Calculated properties

| formula | case | theory | remark | result |
|---|---|---|---|---|
| gas-phase reaction SnF4(OH2) → SnF4 + H2O | - | a collision-limit estimate on CCSD(T)//PBE0-D3(BJ) | not checked against measurements | log10 of an upper bound on the high-pressure rate constant in s⁻¹ at 200 °C 9.1; log10 of an upper bound on the high-pressure rate constant in s⁻¹ at 300 °C 10.3; log10 of an upper bound on the high-pressure rate constant in s⁻¹ at 400 °C 11.2 |
| a-SiO₂ slab carrying 1.4 free OH per nm² of surface | etch step (*O)3SiF + HCl(g) → (*O)2SiClF + *OH (HCl breaking the Si-O back bond), fourfold-coordinated Si, initially 1.58 Å from F and 1.63/1.63/1.65 Å from its O neighbors, 1.65 Å bond dissociates, 1.45 nm² simulation cell | transition-state theory on rev-vdW-DF2//r2SCAN+rVV10 | r2SCAN+rVV10 missed its lab check on barriers; one patch of a glass that a learned potential made; one site of one small amorphous model; other bonds change too; the surface is metastable, as it has a lower form | log10(r/s⁻¹) for barrier crossing per vacant site from the gas at 1 Torr and 25 °C -13.7; log10(r/s⁻¹) for barrier crossing per vacant site from the gas at 1 Torr and 250 °C -6.9; log10(r/s⁻¹) for barrier crossing per vacant site from the gas at 1 Torr and 600 °C -3.2; log10 of the rate constant in s⁻¹ for passage from the adsorbed state through the TS at 25 °C -10.7; log10 of the rate constant in s⁻¹ for passage from the adsorbed state through the TS at 250 °C -0.9; log10 of the rate constant in s⁻¹ for passage from the adsorbed state through the TS at 600 °C 4.3 |
| O-covered TiN(111) (1 ML O in the sites the next N layer would occupy), 1/3 of the O carrying H | reaction H2 → H* + H*, surface cell area 0.93 nm² | rev-vdW-DF2//r2SCAN+rVV10 | not checked against measurements | reaction energy with the products still adsorbed, referenced to the separated reactants 1.10 eV |
| a-InGaZnO₄ at a low density of 4.75 g/cm³ | O atom (bonded to 1 In and 2 Ga; 2.53 Å from the defect) at an O vacancy (charge +2; the missing O was bonded to 2 Ga and 1 Zn; nearest metals Ga at 2.5 Å, Ga at 2.9 Å, Zn at 3.0 Å, Ga at 3.6 Å and In at 3.8 Å) | LAK on r2SCAN geometries | such values missed their lab check; a learned potential made the glass | ¹⁷O quadrupolar coupling constant C_Q 5.09 MHz |
| gaseous SnCp | name: (cyclopentadienyl)tin | binary-encounter-Bethe (BEB) theory on Hartree-Fock orbitals with an ωB97M-V threshold | not checked against measurements | ⟨σ_ion v⟩ for Maxwellian electrons at kT_e = 2 eV 2.4e-15 m³/s; ⟨σ_ion v⟩ for Maxwellian electrons at kT_e = 3 eV 1e-14 m³/s; ⟨σ_ion v⟩ for Maxwellian electrons at kT_e = 5 eV 4.1e-14 m³/s; ⟨σ_ion v⟩ for Maxwellian electrons at kT_e = 10 eV 1.5e-13 m³/s |
| O vacancy near the interface of SiO₂ on Si₀.₇₅Ge₀.₂₅(001) strained to Si | a-SiO₂, distance to interface 2: 4.5 Å, site coordination: 2 Si, E_F = E_VBM(Si₀.₇₅Ge₀.₂₅), reference: O₂ molecule | HSE06 | one site in one model; not checked against measurements | formation energy of the defect with charge q = +1 7.89 eV; formation energy of the defect with charge q = 0 5.76 eV |
| surface reaction SiH₄(ads) + Cl(ads) → SiH₃(ads) + HCl(ads) on Mo(110) bearing 8.9 preadsorbed Cl per nm² | supercell area of 1.12 nm² | optB88-vdW//rev-vdW-DF2 | the same calculation in rev-vdW-DF2 missed its lab check on clean surfaces' barriers; an adsorbed state may be short-lived; it may split as it lands; a lower path, on which other bonds change too, may exist; only an estimate, as no saddle converged | activation energy relative to the separately adsorbed reactants 2.11 eV |
| wurtzite gallium nitride | Si(N) defect, N↑ − N↓ equivalent to 2 μB at q = +1 and 1 μB at q = 0 | HSE06 | one charge is never the lowest (negative U); the same atoms are lower as another defect; such energies were too low in their lab check | vertical emission energy for radiative capture of an electron by the defect in charge state +1 1.46 eV; E_abs for electron photoemission to the conduction band from q = 0 (vertical) 2.51 eV; vertical photoluminescence energy for hole capture at charge 0 0.70 eV; vertical optical transition energy for hole ionization at q = +1 1.76 eV |
| aqueous cleavage of the Si-F bond of Si(OSiH3)3-F (a cluster model of fluorinated SiO2) by water (helped by NH4⁺) | 3 additional explicit water molecules, 1 M etchant, associative mechanism | r2SCAN-D4/SMD//B3LYP-D4 | this method missed its lab check; the change with temperature is unreliable | lg(k/s⁻¹) per bond from Eyring theory at 80 °C and c(etchant) = 1 mol/L 0.1 |
| bare Ru(0001) | F atom (bonded to C; F-C 1.35 Å; one of 3 alike) of intact adsorbed hexafluoroacetylacetone (enol), coverage 0.99 per nm² | RPBE ΔSCF on r2SCAN+rVV10 geometries | not checked against measurements | core-level F 1s binding-energy shift (relative to F bonded to C in gaseous Hhfac, 1.35 Å from its heavy neighbour, after adding the adsorbate-free surface's work function) -2.22 eV |
| adsorbed SiBr₂CH₃ on Si-terminated NbSi₂(10-12) | - | rev-vdW-DF2 | some starts fell apart, so it may be short-lived | sum of net atomic Bader charges over the adsorbate -0.42 e; ΔWF on adsorption, 1.53 nm² per adsorbate -0.12 eV; top harmonic vibrational frequency of the adsorbed species 3028 cm-1 |
| elementary step CH₂CO* → CH₂* + CO* on Ni-terminated δ-phase Ni₂Si(100) (b < a < c setting) | - | harmonic transition-state theory on rev-vdW-DF2 | this method missed its lab check on barriers | log10 of the forward rate coefficient in s⁻¹ at 200 °C 11.4; log10 of the forward rate coefficient in s⁻¹ at 300 °C 11.7; log10 of the forward rate coefficient in s⁻¹ at 400 °C 11.9; log10 of the reverse rate constant in s⁻¹ at 300 °C, per site at unit coverages 6.1; log10 of the reactive sticking coefficient at 300 °C 0.0 |
| tetragonal (P42/nmc) ZrO2 with Y on 12.5% of the cation sites and compensating vacancies on 3.12% of the O sites, with the dopants filling adjacent cation planes in turn, normal to the polar phase's a axis | Zr₂₈Y₄O₆₂ supercell, cell shape and volume relaxed to zero stress | r2SCAN+rVV10 | the tetragonal cell is distorted, and is tetragonal only on average | tr(ε_∞)/3 4.92 |
| amorphous In-Ga-Zn oxide (In:Ga:Zn = 1:1:4) | O atom (bonded to 2 Ga and 2 Zn; 3.32 Å from the defect) at an O vacancy (charge 0; the missing O was bonded to 1 In, 1 Ga and 2 Zn; nearest metals Ga at 1.6 Å, Zn at 1.7 Å, In at 2.4 Å, Zn at 2.6 Å and Zn at 3.3 Å) | LAK on r2SCAN geometries | such values missed their lab check; a learned potential made the glass | ¹⁷O quadrupolar coupling constant C_Q 4.13 MHz |
| isolated slab with 8 metal-atom layers built from bulk ferroelectric Pca21 HfO₂ in the (110) orientation | polar axis: c, adsorbed H₂O: 5 per face, cell area: 36 Å² | r2SCAN+rVV10 | this method missed its lab check | surface energy (mean of both faces, relative to the crystal and free H2O at 0 K) -0.95 J/m²; [E(slab + n H₂O) − E(bare slab) − n E(H₂O)]/n -1.378 eV |
| the gas-phase dissociation B2H6 → BH3 + BH3 | - | CCSD(T)//ωB97X-D3(BJ) | not checked against measurements | bond strength (BDE, 0 K) 1.62 eV |
| an isolated pair of neutral Cr and I atoms | lowest electronic state found, classical scattering by the repulsive part of the potential, by centre-of-mass energy | scalar-relativistic MP2 | not checked against measurements; less sure, as one determinant describes the pair poorly | diffusion cross section at 3000 eV 0.780 Å² |
| Al₀.₆₇Sc₀.₃₃N (wurtzite), Gd content 12.5% of cation sites | stress-free, single Al₂₆Sc₁₆Gd₆N₄₈ special quasirandom structure, collective polarization reversal through the hexagonal-BN-like intermediate | PBEsol | the same calculation in r2SCAN+rVV10 missed its lab check; real films switch at far lower fields | intrinsic coercive field for forward switching, from the steepest slope of the energy path 10.4 MV/cm; homogeneous-switching coercive field from the path's steepest slope, backward 9.9 MV/cm |
| amorphous In-Ga-Zn oxide (In:Ga:Zn = 5:1:3) | In atom (neighbours O at 2.17, 2.19, 2.23, 2.25 and 2.35 Å; H at 1.82 Å; nearest metal Zn at 3.08 Å; 1.82 Å from the defect) at an O vacancy holding two H (charge 0; as two H on metals; the missing O was bonded to 2 In and 1 Zn; nearest metals In at 2.1 Å, In at 2.1 Å, Zn at 2.2 Å, In at 3.2 Å and Zn at 3.2 Å) | LAK on r2SCAN geometries | such values missed their lab check, which had only other elements; a learned potential made the glass | ¹¹⁵In quadrupole coupling C_Q (eQV_zz/h) -253 MHz; quadrupolar asymmetry 0.73 |
| zinc-blende-type GaN alloyed with Er at a cation fraction of 8.33% | fully relaxed Ga₄₄Er₄N₄₈ supercell, one special quasi-random structure | r2SCAN+rVV10 | not checked against measurements | a-axis lattice constant 4.547 Å |
| reconstructed fluorinated wurtzite ZnO(10-10) surface bearing F, after adsorption of 6.0 HF molecules per nm² | 1.34 nm² supercell | r2SCAN+rVV10 | a rebuilt layer, which a real surface needn't reach | average Bader atomic charge before the modification, for lifted surface Zn bonded to 3 of the added F 1.33 e; average Bader charge after modification on lifted surface Zn bonded to 3 added F 1.47 e; mean length of the intact back bonds to F, O before the modification (lifted surface Zn bonded to 3 F of the added atoms) 1.982 Å; mean length of the intact back bonds to F, O after the modification (lifted surface Zn bonded to 3 F of the added atoms) 2.176 Å |
| tetragonal (P42/nmc) ZrO₂:Sc with Sc at a cation-site fraction of 6.25% and compensating V_O at an O-site fraction of 1.56% | Zr₃₀Sc₂O₆₃ SQS supercell, one configuration, matched to the polar phase's (001) plane at 0% biaxial strain, own lowest-energy orientation | r2SCAN | not checked against measurements | pseudocubic lattice parameter, shortest axis 5.071 Å; median of the three pseudocubic lattice parameters 5.086 Å; max(a_pc, b_pc, c_pc) 5.276 Å |
| the gas-phase reaction [InCl2(OMe)]2 → 2 InCl2(OMe) | - | PBE0-D3(BJ) | not checked against measurements | reaction enthalpy for dissociation at 298 K 225.9 kJ mol⁻¹; ΔS(298 K, 1 bar) for the reaction 208 J/(mol K) |
| Si(001)-(2×1) slab with the remaining surface sites passivated by hydrogen | band of the antisymmetric deformation of GeH3 bonded to Ge (mixed with the antisymmetric deformation of GeH3 bonded to Si; 3 modes per cell) at the reacting site after the step Ge2H6(g) → GeH3* + GeH3* (at neighbouring atoms of two dimers in one row (bare Si and bare Ge)), 2.4 nm² surface cell | PBEsol | not checked against measurements; the product may have lower forms | infrared intensity per cell for polarization perpendicular to the surface 1.2 km/mol |